{"formula": "MgTi2Pt2", "sg": "P4/mbm", "xc": "r2SCAN+SOC", "volume [Å3/atom]": 16.8}
{"formula": "Ca2Zn2Bi3", "sg": "P-1", "case": "neutral Bi self-interstitial, supercell size: 28 atoms", "xc": "HSE06", "density of states within about 0.4 eV of the Fermi energy [states/eV per atom]": 0.183}